{"formula": "PtTa2S4Se2", "sg": "C2/m", "xc": "rVV10", "DOS near E_F (about ±0.4 eV) [states/eV per atom]": 0.161, "isotropic shear modulus μ (Hill approximation) [GPa]": 22.13, "Young's modulus (Voigt–Reuss–Hill average) [GPa]": 57.10, "largest normal-mode wavenumber at the simulation cell's Brillouin-zone center [cm⁻¹]": 352.6, "isotropic Poisson ratio (VRH)": 0.290}
{"formula": "Co2FeSi", "sg": "Fm-3m, No. 225", "case": "point defect W_Si, sublattice concentration 1/8", "xc": "r²SCAN", "DOS near E_F (about ±0.4 eV) [states/eV per atom]": 0.480, "spin polarization around the Fermi energy [%]": -17.63, "total spin magnetic moment of the cell [μB]": 46.54, "largest local magnetic moment (spin contribution) [μB]": 3.079}
{"formula": "IrNi2Ge", "sg": "P4/mmm", "case": "neutral Ge vacancy, 32-atom cell", "xc": "r²SCAN", "remark": "doubtful: the cells may be in different spin or electronic states, so their differences needn't come from the stated change", "DOS near E_F (about ±0.4 eV) [states/eV per atom]": 0.794, "total spin magnetic moment of the cell [μB]": 7.462}
{"formula": "Al2MoRh3", "sg": "P4/mmm, No. 123", "case": "point defect Cu_Rh (13-fold site), sublattice concentration 1/12", "xc": "r²SCAN+rVV10", "DOS near E_F (about ±0.4 eV) [states/eV per atom]": 0.421}
{"formula": "Ir3NiPt2", "sg": "P-1, No. 2", "xc": "MS0", "DOS near E_F (about ±0.4 eV) [states/eV per atom]": 1.185}
{"formula": "LaRuSn", "sg": "C2/m, No. 12", "case": "neutral point defect V_Ru, cell size N_atoms = 36", "xc": "r²SCAN", "DOS near E_F (about ±0.4 eV) [states/eV per atom]": 0.476}
{"formula": "CuIn2NiPd", "sg": "P3m1, No. 156", "xc": "HSE06", "DOS near E_F (about ±0.4 eV) [states/eV per atom]": 0.357}
{"formula": "Co3Cu4Pt", "sg": "P2/m, No. 10", "case": "neutral point defect Cu_Pt, cell size N_atoms = 32", "xc": "PBEsol", "DOS near E_F (about ±0.4 eV) [states/eV per atom]": 0.944, "spin polarization around the Fermi energy [%]": -59.97, "total spin magnetic moment of the cell [μB]": 19.43, "largest local magnetic moment (spin contribution) [μB]": 1.738}
{"formula": "ScNi2Au", "sg": "P4/mmm", "case": "neutral Sc-on-Au antisite, 32-atom cell", "xc": "HISS", "DOS near E_F (about ±0.4 eV) [states/eV per atom]": 0.258}
{"formula": "USb (uranium antimonide)", "sg": "Fm-3m, No. 225", "case": "neutral point defect U_Sb, cell size N_atoms = 32", "xc": "optPBE-vdW", "DOS near E_F (about ±0.4 eV) [states/eV per atom]": 2.777, "spin polarization around the Fermi energy [%]": 71.48, "total spin magnetic moment of the cell [μB]": 33.8, "largest local magnetic moment (spin contribution) [μB]": 2.358}
{"formula": "MoNTi", "sg": "P4/nmm, No. 129", "xc": "PBEsol", "DOS near E_F (about ±0.4 eV) [states/eV per atom]": 0.573}
{"formula": "MnTaV", "sg": "Imma, No. 74", "case": "neutral point defect Vac_Mn, cell size N_atoms = 36", "xc": "PBEsol", "remark": "doubtful: the cells may be in different spin or electronic states, so their differences needn't come from the stated change", "DOS near E_F (about ±0.4 eV) [states/eV per atom]": 1.008}
{"formula": "Al6FeSi2", "sg": "P-62m, No. 189", "xc": "OFR2", "DOS near E_F (about ±0.4 eV) [states/eV per atom]": 0.371}
{"formula": "BiInMg2", "sg": "P4/mmm, No. 123", "case": "point defect Si_Bi, sublattice concentration 1/8", "xc": "r²SCAN", "DOS near E_F (about ±0.4 eV) [states/eV per atom]": 0.348}
{"formula": "gupeiite (triiron silicide)", "case": "point defect W_Fe (next to 4 Fe and 4 Si), sublattice concentration 1/24", "xc": "r²SCAN", "DOS near E_F (about ±0.4 eV) [states/eV per atom]": 0.709, "spin polarization around the Fermi energy [%]": -37.92, "total spin magnetic moment of the cell [μB]": 50.1, "largest local magnetic moment (spin contribution) [μB]": 2.752}
{"formula": "Cr3Ge", "sg": "Pm-3n, No. 223", "xc": "rSCAN", "DOS near E_F (about ±0.4 eV) [states/eV per atom]": 0.731}